Simulation summary

We ran r²SCAN+rVV10 on P4/nmm SrTiN2(001) on P-43m Cu3VSe4(100) and found that its shortest distance across the interface is 1.83 Å.